Computed values

r2SCAN+rVV10 gives Rb4MgBr6 (space group R-3c) a shortest Mg–Br bond length of 2.72 angstrom and a shortest Rb–Br bond length of 3.33 angstrom.

r2SCAN meta-GGA predicts that Ca6Pd3Pt (space group P21/m) has a nearest-neighbour Pd–Pd distance of 2.83 angstrom, a shortest Ca–Pd bond length of 2.84 angstrom and a shortest Pd–Pt bond length of 2.84 angstrom.

r2SCAN meta-GGA predicts that NaCuAlF6 (space group P-31c) has a shortest Al–F bond length of 1.81 angstrom, a shortest Cu–F bond length of 2.02 angstrom and a shortest Na–F bond length of 2.32 angstrom.

r2SCAN meta-GGA gives Li2PaS6Y2 (space group C2/m) a shortest Pa–S bond length of 2.70 angstrom, a shortest Y–S bond length of 2.72 angstrom and a shortest Li–S bond length of 2.73 angstrom.

r2SCAN+U gives O9RbU3 (space group Cmmm) a shortest U–O bond length of 2.03 angstrom and a shortest Rb–O bond length of 3.54 angstrom.

r2SCAN+rVV10 predicts that S5SnSr4 (space group I4) has a shortest Sn–S bond length of 2.59 angstrom and a shortest Sr–S bond length of 2.98 angstrom.

r2SCAN meta-GGA predicts that Al5Ca2SnSr3 (space group P-6m2) has a nearest-neighbour Al–Al distance of 2.70 angstrom, a shortest Sr–Al bond length of 3.25 angstrom, a shortest Sr–Sn bond length of 3.31 angstrom and a shortest Ca–Al bond length of 3.52 angstrom.

r2SCAN meta-GGA predicts that Y5CuGa4 (space group P4/mmm) has a shortest Y–Cu bond length of 3.02 angstrom and a shortest Y–Ga bond length of 3.08 angstrom.

r2SCAN+rVV10 predicts that InPS4 (space group P-42c) has a shortest P–S bond length of 2.07 angstrom and a shortest In–S bond length of 2.48 angstrom.

r2SCAN+U gives Cu3F12RuTl2 (space group C2/m) a shortest Cu–F bond length of 1.90 angstrom, a shortest Ru–F bond length of 1.92 angstrom and a shortest Tl–F bond length of 2.79 angstrom.

r2SCAN meta-GGA gives CeF7K3 (space group Cm) a shortest Ce–F bond length of 2.21 angstrom and a shortest K–F bond length of 2.60 angstrom.

r2SCAN+rVV10 predicts that C9H8N2S5 (space group P-1) has a shortest C–H bond length of 1.09 angstrom, a shortest C–N bond length of 1.16 angstrom, a nearest-neighbour C–C distance of 1.39 angstrom and a shortest C–S bond length of 1.67 angstrom.

r2SCAN meta-GGA predicts that BaGeO2(OH)2 (space group Cc) has a shortest O–H bond length of 1.02 angstrom, a shortest Ge–O bond length of 1.73 angstrom and a shortest Ba–O bond length of 2.65 angstrom.

r2SCAN meta-GGA gives AgCuLa4 (space group P4/mmm) a shortest La–Cu bond length of 3.16 angstrom and a shortest La–Ag bond length of 3.28 angstrom.

r2SCAN meta-GGA gives CoNiZr2 (space group P-1) a nearest-neighbour Ni–Ni distance of 2.57 angstrom, a shortest Co–Ni bond length of 2.63 angstrom, a shortest Zr–Co bond length of 2.64 angstrom and a shortest Zr–Ni bond length of 2.65 angstrom.

r2SCAN meta-GGA predicts that RhSi2 (space group Cmce) has a nearest-neighbour Si–Si distance of 2.37 angstrom and a shortest Rh–Si bond length of 2.43 angstrom.